Calculated properties

* tetragonal Sn₂PtPdBa [I4̄m2]: r2SCAN intensity reflection coefficient at 450 nm 39 %, intensity reflection coefficient at 550 nm 35 %, intensity reflection coefficient at 633 nm 53 %, intensity reflection coefficient at 650 nm 55 %
* LaNi4Si [Cmmm]: r2SCAN intensity reflection coefficient at 450 nm 51 %, intensity reflection coefficient at 550 nm 58 %, intensity reflection coefficient at 633 nm 60 %, intensity reflection coefficient at 650 nm 62 %
* cubic Au₂AgPd [Fm3̄m]: r2SCAN intensity reflection coefficient at 450 nm 53 %, intensity reflection coefficient at 550 nm 55 %, intensity reflection coefficient at 633 nm 60 %, intensity reflection coefficient at 650 nm 61 %
* orthorhombic Al₄RhCa [Pmma]: r2SCAN intensity reflection coefficient at 450 nm 57 %, intensity reflection coefficient at 550 nm 57 %, intensity reflection coefficient at 633 nm 58 %, intensity reflection coefficient at 650 nm 57 %
* orthorhombic Cu₃Ba₂As₄ [Ibam]: r2SCAN intensity reflection coefficient at 450 nm 42 %, intensity reflection coefficient at 550 nm 43 %, intensity reflection coefficient at 633 nm 41 %, intensity reflection coefficient at 650 nm 40 %
* trigonal Rb₃SrB₂O₆ [P3̄m1]: r2SCAN intensity reflection coefficient at 450 nm 5 %, intensity reflection coefficient at 550 nm 4 %, intensity reflection coefficient at 633 nm 3 %, intensity reflection coefficient at 650 nm 2 %
* hexagonal Sn₃PdY₃Ge₂ [P6̄2m]: r2SCAN intensity reflection coefficient at 450 nm 52 %, intensity reflection coefficient at 550 nm 57 %, intensity reflection coefficient at 633 nm 57 %, intensity reflection coefficient at 650 nm 56 %
* tetragonal AuAgSr₄ [P4/mmm]: r2SCAN intensity reflection coefficient at 450 nm 68 %, intensity reflection coefficient at 550 nm 76 %, intensity reflection coefficient at 633 nm 70 %, intensity reflection coefficient at 650 nm 69 %
* tetragonal ZnPd₅As [P4/mmm]: r2SCAN intensity reflection coefficient at 450 nm 59 %, intensity reflection coefficient at 550 nm 61 %, intensity reflection coefficient at 633 nm 61 %, intensity reflection coefficient at 650 nm 61 %
* MgNb3Ir4 [P4/mmm]: r2SCAN intensity reflection coefficient at 450 nm 59 %, intensity reflection coefficient at 550 nm 58 %, intensity reflection coefficient at 633 nm 54 %, intensity reflection coefficient at 650 nm 54 %
* SrCuZn [C2/m]: r2SCAN intensity reflection coefficient at 450 nm 51 %, intensity reflection coefficient at 550 nm 66 %, intensity reflection coefficient at 633 nm 66 %, intensity reflection coefficient at 650 nm 67 %
* SrLaSn6 [R-3m]: r2SCAN intensity reflection coefficient at 450 nm 65 %, intensity reflection coefficient at 550 nm 70 %, intensity reflection coefficient at 633 nm 71 %, intensity reflection coefficient at 650 nm 72 %
* orthorhombic Au₃Nb₁₂Ta [Pmmm]: r2SCAN intensity reflection coefficient at 450 nm 62 %, intensity reflection coefficient at 550 nm 64 %, intensity reflection coefficient at 633 nm 66 %, intensity reflection coefficient at 650 nm 66 %
* monoclinic Ga₄RhMg₃ [C2/m]: r2SCAN intensity reflection coefficient at 450 nm 60 %, intensity reflection coefficient at 550 nm 62 %, intensity reflection coefficient at 633 nm 64 %, intensity reflection coefficient at 650 nm 64 %
* cubic GaZnCuIr [F4̄3m]: r2SCAN intensity reflection coefficient at 450 nm 44 %, intensity reflection coefficient at 550 nm 49 %, intensity reflection coefficient at 633 nm 63 %, intensity reflection coefficient at 650 nm 64 %
* orthorhombic GaAgMg₁₄ [Amm2]: r2SCAN intensity reflection coefficient at 450 nm 90 %, intensity reflection coefficient at 550 nm 91 %, intensity reflection coefficient at 633 nm 91 %, intensity reflection coefficient at 650 nm 91 %